Simulation summary

## LiYbSb (Pnma)
r²SCAN+rVV10 results
calculated band-gap energy: 0.0 eV

## Ti2SiC (P63/mmc)
r2SCAN meta-GGA results
formation energy per atom: -0.9 eV per atom

## Ge1 O8 Ti3 (Cmmm, orthorhombic)
r2SCAN meta-GGA results
remark: without LO-TO splitting
top zone-centre optical mode: 817 cm-1

## ErSc(BO3)2 (R-3)
Boltzmann equation in r²SCAN results
fractional contribution of intermode tunnelling to κ_ph at T = 300 K from the phonon Boltzmann equation in r2SCAN: 3.80 %
highest-to-lowest directional ratio of lattice thermal conductivity κ_l at 300 K obtained by solving the BTE with r2SCAN force constants: 1.18
minimum over directions of the lattice thermal conductivity κ_l at 300 K from r2SCAN Boltzmann transport: 7.27 W/m-K
mean ratio of phonon line width to phonon frequency at 300 K (DFT-BTE, r2SCAN): 1.72 %
Tr(κ_L)/3 (r2SCAN, T = 300 K): 8.13 W/m-K

## RaTa7O9 (P4/mmm)
the Boltzmann equation for a metal (r²SCAN, scaled by Ziman's formula, with PBEsol's spin-orbit correction) results
phonon contribution to the resistivity at 77 K from Ziman's formula with the r2SCAN functional and any spin-orbit coupling (SOC) correction: 5.01 μΩ-cm

## Ag2 Ge1 In2 S6 (Cc, monoclinic)
DD-r²SCANH with spin-orbit coupling results
E_g^dir − E_g (DD-r2SCANH): 0.00 eV

## Ca5 N6 Si2 (C2/m, monoclinic)
r2SCAN meta-GGA results
bulk modulus B_0: 104 GPa

## wurtzite-derived CdGeN₂
DD-RSH-CAM with spin-orbit coupling results
calculated energy by which the lowest direct gap exceeds the band gap with the DD-RSH-CAM functional: 0.00 eV

## BaW2O6 (C2/m)
HSE06 hybrid DFT results
calculated E_g (direct): 2.60 eV
calculated band gap with SOC: 2.48 eV
D_calc: 7.35 g/cm3
signed distance to the hull of all other phases (positive above): 56 meV/atom

## DySbTe3 (R3m)
r²SCAN+rVV10 results
remark: 4f levels left out
calculated band-gap energy: 0.9 eV

## K2NaBP2 (C2/m)
HSE06 hybrid DFT results
lattice contribution to the thermal conductivity at 300 K, maximum over all directions (Boltzmann transport, HSE06): 0.98 W/m-K

## Be1 Se2 Zn1 (P-4m2, tetragonal)
r2SCAN meta-GGA results
net spin moment: 0.0 Bohr magnetons per atom

## Au1 O2 Pd1 (C2/m, monoclinic), wavelength: 633, thickness: 10
r2SCAN meta-GGA results
remark: only rough, in a semimetal
ratio of the second-largest to the largest principal plasma energy: 0.74

## Ir1 N3 Sr3 (P6₃/m, hexagonal)
r2SCAN meta-GGA results
D_calc: 6.08 g/cm3
signed distance to the hull of all other phases (positive above): 40 meV/atom
cohesive energy: 4.50 eV per atom
DOS at the Fermi level: 0.47 per eV per atom

## Br3 In1 Sn1 (R3c, rhombohedral), (01-12) slab
r²SCAN+rVV10 results
remark: perhaps lowered by a distortion
E_surf: 0.2 J/m2

## ZnC2O4 (P21/c)
Boltzmann equation in r²SCAN results
mean ratio of phonon line width to phonon frequency at 300 K (DFT-BTE, r2SCAN): 8.31 %

## Nb4V2Si5 (Ibam)
r²SCAN, with independent particles results
extinction coefficient κ of the film at a wavelength of 365 nm: 2.61
365 nm refractive index (RI) of the film: 2.92

## Co1 Ge2 (Cmce, orthorhombic)
GGA-PBEsol results
bulk modulus B_0: 147 GPa

## Sr2CuGaO3S (P4/nmm)
HSE06 hybrid DFT results
volume: 15 Å^3/atom

## Ag2MgSiSe4 (I-42m)
r2SCAN meta-GGA results
net spin moment: 0.0 Bohr magnetons per atom

## C2 Er4 O1 (R-3m, rhombohedral)
r2SCAN meta-GGA results
volume: 18 Å^3/atom

## LiNbO2 (P63/mmc)
Slack's formula on r²SCAN's elastic constants results
Slack-model lattice thermal conductivity κ_L at 300 K: 28.2 W/m-K

## CuInSnS₄ thiospinel (Imma, orthorhombic), (011) slab
r2SCAN meta-GGA results
remark: may be polar
E_surf: 0.6 J/m2

## Ag2 Se3 Si1 Te1 Zn1 (Cm, monoclinic)
a fit to the RPA's screening (on r²SCAN's bands) results
inverse screening length: 1.21 Å⁻¹

## Ca1 Ga1 Ge1 (P3m1, trigonal)
rev-vdW-DF2 results
formation energy per atom: -0.5 eV per atom

## ordered InAs₀.₅P₀.₅ (P-4m2, tetragonal)
r²SCAN+rVV10 results
G-modulus: 31 GPa
Young modulus: 80 GPa

## orthorhombic ZnGeN₂ (Pna2₁, orthorhombic)
HSE06 hybrid DFT results
lattice contribution to the thermal conductivity at 300 K, maximum over all directions (Boltzmann transport, HSE06): 66.36 W/m-K
increase in lattice thermal conductivity on isotopic purification at 300 K (HSE06): 7.8 %

## Cs3Mo2Br9 (P63/mmc)
r²SCAN+U+rVV10 with independent particles and r²SCAN+U+rVV10's gap, at long wavelengths results
long-wavelength birefringence in the independent-particle approximation: 0.020
long-wavelength refractive index (IPA): 1.97

## ScInS3 (Cmc21)
Boltzmann equation in r²SCAN+rVV10 results
fractional contribution of intermode tunnelling to κ_ph at T = 300 K from the phonon Boltzmann equation in r2SCAN: 2.27 %
highest-to-lowest directional ratio of lattice thermal conductivity κ_l at 300 K obtained by solving the BTE with r2SCAN force constants: 5.82
minimum over directions of the lattice thermal conductivity κ_l at 300 K from r2SCAN Boltzmann transport: 1.40 W/m-K
mean ratio of phonon line width to phonon frequency at 300 K (DFT-BTE, r2SCAN): 1.82 %
r2SCAN BTE lattice thermal conductivity at 300 K, averaged over x, y and z: 5.16 W/m-K

## Bi4 O15 Sr1 Ti4 (I4/mmm, tetragonal)
HSE06 hybrid DFT results
net spin moment: 0.0 Bohr magnetons per atom

## Ga1 Nb1 Os2 (Fm-3m, cubic), (210) slab
r2SCAN meta-GGA results
vacuum work function: 4.1 eV

## orthorhombic Sr₂ScGaO₅
r2SCAN meta-GGA results
κ_L along a at 300 K (BTE, r2SCAN): 3.05 W/m-K
κ_L along b at 300 K (r2SCAN, phonon BTE): 3.13 W/m-K
lattice contribution to the c-axis thermal conductivity at 300 K from Boltzmann transport theory at the r2SCAN level: 3.14 W/m-K
κ-weighted median phonon MFP (r2SCAN, BTE, 300 K): 30.4 nm
Tr(κ_L)/3 of the isotopically pure material at 300 K (BTE, r2SCAN functional): 3.11 W/m-K
four-phonon (4ph) share of scattering among the phonons responsible for heat transport at 300 K from the Peierls–Boltzmann equation in r2SCAN: 10.0 %